Calculated properties

compound & symmetry & method & remark & result \\
\hline
monoclinic TlGeCl$_{3}$ & P2$_{1}$/m & r2SCAN+rVV10 & - & electron density-of-states effective mass 2.4 m₀; effective density of states at the conduction band edge at 300 K 9.1e+19 cm⁻³; energy separation to the next conduction band 0.15 eV; hole effective mass 1.9 m₀; hole DOS mass m$_{dh}$ 4.2 m₀; 300 K effective density of valence-band states N$_{V}$ 2.2e+20 cm⁻³ \\
NaDyNiWO6 & P21 & r2SCAN+U & - & modulus of the nickel nuclear quadrupole coupling e²Qq/h 4.10 MHz; highest pure quadrupole resonance frequency of nickel 2.18 MHz; zz component of the W electric-field-gradient tensor in its principal axis system 6.48 ×10²¹ V/m²; electric field gradient asymmetry η at the tungsten nucleus 0.74 \\
tetragonal ordered TlI$_{0.2}$Br$_{0.8}$ & I4/mmm & r2SCAN+rVV10 & - & electron density-of-states effective mass 0.88 m₀; effective density of states at the conduction band edge at 300 K 2.1e+19 cm⁻³; energy separation to the next conduction band 0.10 eV; hole effective mass 0.39 m₀; hole DOS mass m$_{dh}$ 1.2 m₀; 300 K effective density of valence-band states N$_{V}$ 3.2e+19 cm⁻³ \\
Heusler PbMnRh$_{2}$ & - & r²SCAN & - & Im ε$_{inter}$ at ħω = 3 eV 14; Im ε$_{inter}$ at ħω = 5 eV 7.2 \\
monoclinic U$_{2}$Cm$_{3}$O$_{10}$ & Cm & HSE06 & - & calculated min. direct gap 2.32 eV \\
cubic InMn$_{3}$Cs$_{4}$Cl$_{12}$ & Im$\bar{3}$m & r2SCAN+U+rVV10 & - & E$_{hull}$ 38 meV atom⁻¹; crystal density 3.73 g cm⁻³ \\
Rb6AuI2Cl3 & C2/m & r2SCAN+rVV10 & - & number of electrons in occupied 3p states per Cl atom 5.8; occupied Cl 3p band centre relative to the VBM -1.97 eV \\
cubic SnFe$_{6}$Sc$_{12}$ & Im$\bar{3}$ & r²SCAN & - & modulus of rigidity (G) 35.2 GPa; Young's modulus (Y) 90.5 GPa; transverse contraction ratio 0.29; crystal density 4.38 g cm⁻³; bulk modulus under hydrostatic loading 70.4 GPa; universal anisotropy index A^U 0.06 \\
rhombohedral Ta$_{2}$Ra$_{3}$O$_{8}$ & R$\bar{3}$m & r²SCAN & - & hole eff. mass (ab plane) 11 m₀; hole mass parallel to the c-axis 3.8 m₀ \\
orthorhombic C$_{12}$H$_{6}$N$_{2}$O$_{4}$Pb & Pmn2$_{1}$ & r2SCAN+rVV10 & - & bulk-to-shear modulus ratio 2.96; longitudinal wave velocity 4.14 km/s; sound velocity v$_{T}$ (shear mode) 2.00 km/s; Debye-averaged speed of sound 2.24 km/s; Debye temp. 307 K; κ$_{min}$ 0.96 W/mK \\
orthorhombic AlFe$_{2}$Zr$_{2}$ & Cmmm & r²SCAN & - & Im ε$_{inter}$ at ħω = 0.5 eV 49; Im ε$_{inter}$ at ħω = 0.75 eV 38; Im ε$_{inter}$ at ħω = 1 eV 33; Im ε$_{inter}$ at ħω = 1.25 eV 28; Im ε$_{inter}$ at ħω = 1.5 eV 27; Im ε$_{inter}$ at ħω = 2 eV 28 \\
ScCoIr2Ga4 & R-3m & r²SCAN & - & number of electrons in occupied 4s states per Ga atom 1.1; E$_{F}$-referenced center of mass of the occupied Ga 4s partial DOS -7.48 eV; number of electrons in occupied 4p states per Ga atom 2.2; E$_{F}$-referenced center of mass of the occupied Ga 4p partial DOS -4.25 eV \\
tetragonal Ni$_{15}$TiGe$_{4}$ & P4/mmm & r²SCAN & - & mean Bader atomic volume of titanium 8.7 Å3; mean Bader atomic volume of nickel 10.9 Å3; mean Bader atomic volume of germanium 12.4 Å3 \\
rhombohedral WNb$_{3}$S$_{8}$ & R3m & r2SCAN+rVV10 & - & average partial charge on niobium by Bader partitioning 1.71 e; average partial charge on tungsten by Bader partitioning 1.50 e; average partial charge on sulfur by Bader partitioning -0.83 e \\
cubic ordered Mg$_{0.5}$Zn$_{0.5}$Ag & Fm$\bar{3}$m & r²SCAN & - & mean Bader atomic volume of magnesium 5.8 Å3; mean Bader atomic volume of silver 22.5 Å3; mean Bader atomic volume of zinc 15.3 Å3 \\
orthorhombic Sn$_{2}$In$_{3}$Ag & Cmmm & r²SCAN & - & partial DOS of Ag 4d states at E$_{F}$ per eV and Ag atom 0.058; partial DOS of In 5s states at E$_{F}$ per eV and In atom 0.14; partial DOS of In 5p states at E$_{F}$ per eV and In atom 0.28; partial DOS of Sn 5s states at E$_{F}$ per eV and Sn atom 0.092; partial DOS of Sn 5p states at E$_{F}$ per eV and Sn atom 0.40 \\
triclinic TiKBr$_{4}$ & P$\bar{1}$ & r2SCAN+U+rVV10 & - & conduction-band effective mass 30.00 m₀ \\
hexagonal Bi$_{2}$NiHf$_{6}$ & P$\bar{6}$2m & r²SCAN & - & Fermi-level density of states 0.56 per eV per atom \\
tetragonal Ir$_{5}$MoV$_{4}$ & P4/mmm & r²SCAN & - & first-neighbor distance r(V–Ir) 2.65 Å; distance between nearest molybdenum atoms 2.76 Å \\
monoclinic Pu$_{3}$LiK$_{4}$O$_{8}$ & C2/m & r2SCAN+U & - & zz component of the Li electric-field-gradient tensor in its principal axis system 0.09 ×10²¹ V/m²; electric field gradient asymmetry η at the lithium nucleus 0.07; modulus of the lithium nuclear quadrupole coupling e²Qq/h 0.090 MHz; highest pure quadrupole resonance frequency of lithium 0.045 MHz \\
tetragonal Nb$_{4}$HfSb$_{4}$ & I4/m & r²SCAN & - & color coordinate L* 75; a* 2; b* value 2; CIE 1976 a,b chroma 3 \\
tetragonal CrW$_{8}$ & I4/mmm & r²SCAN & - & Im ε$_{inter}$ at ħω = 0.5 eV 44; Im ε$_{inter}$ at ħω = 0.75 eV 34; Im ε$_{inter}$ at ħω = 1 eV 23; Im ε$_{inter}$ at ħω = 1.25 eV 21; Im ε$_{inter}$ at ħω = 1.5 eV 24; Im ε$_{inter}$ at ħω = 2 eV 26 \\
SiSe & C2 & r2SCAN+rVV10 & - & ε$_{1}$ at 633 nm 7.5; imaginary part of the dielectric function at 633 nm 1.0 \\
monoclinic UInS$_{4}$ & P2/m & r2SCAN+rVV10 shifted to the HSE06 gap & - & calculated E$_{onset}$ − E$_{g}$ 0.50 eV; E$_{onset}$ (direct absorption, α = 10/μm) 3.25 eV; optical absorption coefficient for vertical transitions at a wavelength of 589 nm 0.00 per μm; photovoltaic efficiency limit of a 0.5 μm film from direct optical transitions 6.3 % \\
monoclinic Sr2InRhO6 & #14 & r²SCAN & - & first-neighbor distance r(Rh–O) 1.92 Å; first-neighbor distance r(In–O) 2.13 Å; first-neighbor distance r(Sr–O) 2.49 Å \\
monoclinic AgAcPbS$_{3}$ & P2$_{1}$/m & r2SCAN+rVV10 & - & average partial charge on silver by Bader partitioning 0.29 e; average partial charge on lead by Bader partitioning 1.07 e; average partial charge on actinium by Bader partitioning 2.06 e; average partial charge on sulfur by Bader partitioning -1.14 e \\
cubic TlMgLi$_{2}$ & Fm$\bar{3}$m & r²SCAN & metallic, and in good metals electrons carry most of the heat & bulk-to-shear modulus ratio 1.49; longitudinal wave velocity 3.28 km/s; sound velocity v$_{T}$ (shear mode) 1.95 km/s; Debye-averaged speed of sound 2.16 km/s; Debye temp. 242 K; κ$_{min}$ 0.57 W/mK \\
cubic Ga$_{2}$Ni$_{6}$B & Fm$\bar{3}$m & r²SCAN & - & Im ε$_{inter}$ at ħω = 3 eV 7.0; Im ε$_{inter}$ at ħω = 5 eV 8.8 \\
monoclinic Sn$_{4}$Cu$_{2}$La$_{3}$ & C2/m & r²SCAN & - & DOS(E$_{F}$) (with SOC) 0.47 per eV per atom \\
rhombohedral Pu$_{3}$YLi$_{4}$S$_{8}$ & R$\bar{3}$m & r²SCAN & - & electron density-of-states effective mass 14 m₀; effective density of states at the conduction band edge at 300 K 1.4e+21 cm⁻³; energy offset of the next same-spin conduction band 0.00 eV; energy of the opposite-spin conduction band minimum above the CBM 0.70 eV; hole effective mass 38 m₀; hole DOS mass m$_{dh}$ 18 m₀ \\
rhombohedral Bi$_{3}$Fe$_{2}$ & R$\bar{3}$c & r²SCAN & - & Drude plasma energy ħΩ_p 2.72 eV; r.m.s. Fermi speed 3.51 ×10⁵ m/s; resistivity–mean free path product (ρλ) 25.3 ×10⁻¹⁶ Ω m²; plasma frequency along the direction where it is lowest 2.63 eV; ω$_{p}$,max 2.89 eV; figure of merit ρλ along the optimal transport axis 22.2 ×10⁻¹⁶ Ω m² \\
tetragonal Ir$_{2}$TiScLa & I$\bar{4}$m2 & r²SCAN & - & E$_{form}$ -0.8 eV/atom \\